Compound	Symmetry	Theory	Result
TaIrTe4	Pmn21	r2SCAN+rVV10	exfoliation energy 22.8 meV/Å²; exfoliation energy 91 meV/atom; layer work function 4.53 eV; layer thickness between outermost nuclei 3.99 Å; layer spacing in the crystal 6.73 Å
TaRhS4	Pmn2_1, No. 31	r2SCAN+rVV10	exfoliation energy 21.1 meV/Å²; exfoliation energy 69 meV/atom; layer ionisation energy 6.18 eV